compound & space group & system & functional & result & measured \\
\hline
Y2Au6Cd & #71 & - & G0W0@r2SCAN & G0W0 electron lifetime at 2 eV 9.5 fs; G0W0 electron inelastic mean free path at 2 eV 3.9 nm; G0W0 electron inelastic mean free path at 5 eV 0.8 nm; G0W0 hole lifetime at 2 eV 8.4 fs; inelastic mean free path (IMFP) of 2 eV holes from G₀W₀ 4.7 nm & - \\
ScSeS & #2 & - & HSE & computed smallest direct gap 1.99 eV & - \\
NiMn4O5 & #166 & element: O & harmonic phonons (r2SCAN+U, with PBEsol+U's Born charges) & minimum Γ-point optical phonon frequency using r2SCAN with a Hubbard U correction (imaginary modes negative) 84 cm^-1; highest Γ-point phonon frequency without LO-TO splitting (r2SCAN+U) 535 cm^-1; r2SCAN+U frequency of the lowest cell-doubling zone-boundary phonon (imaginary modes listed as negative) 43 cm^-1; r2SCAN+U most negative phonon frequency (0 if no imaginary modes) 0 cm^-1; highest r2SCAN+U phonon frequency 542 cm^-1; average phonon frequency (r2SCAN+U) 279 cm^-1 & - \\
delafossite LaCuO2(01-12) surface & #166 & - & r²SCAN & surface energy γ 0.6 J m⁻² & - \\
gallium nitride & #136 & - & Boltzmann equation in r2SCAN & off-diagonal share of the lattice thermal conductivity at 300 K from r2SCAN Boltzmann transport 0.10 %; r2SCAN Boltzmann-transport lattice thermal conductivity anisotropy (highest/lowest direction) at 300 K 1.44; r2SCAN BTE phonon thermal conductivity κph in the direction of poorest heat conduction at 300 K 138.32 W/(m·K); mean fractional phonon linewidth at T = 300 K from r²SCAN Boltzmann transport calculations 0.54 %; mean phonon thermal conductivity at 300 K calculated with the r2SCAN functional 158.5 W/(m·K) & GaN (phase not stated): thermal conductivity = 2.3 W/(cm K) (single crystal, approximate value, dislocation density below mid 10^6) \\
beta-PrZnPO & R-3m & - & r²SCAN & volume per atom 18 Å³ per atom & - \\
Cr2BeSi3 & #151 & - & r²SCAN & volume per atom 11 Å³ per atom & - \\
Mn7Ni4Al5 & #215 & - & r²SCAN & ρ 6.07 g/cm³; decomposition energy ΔEd (compound minus competing phases) 53 meV per atom; atomization energy per atom 4.03 eV atom⁻¹; electronic density of states at the Fermi level N(EF) 0.45 per eV per atom & - \\
AgGa2AsS2 & P-4m2 & - & r²SCAN & enthalpy of formation -0.5 eV atom⁻¹ & - \\
Rb2CdSnTe4 & I-42m & - & HSE & computed smallest direct gap 1.83 eV; computed fundamental gap including spin–orbit effects 1.27 eV & - \\
HoGaO3 & Pnma & (121) surface & r²SCAN & surface energy γ 1.5 J m⁻² & - \\
Be3MoN4 & P-43m & - & r²SCAN & volume per atom 9 Å³ per atom & - \\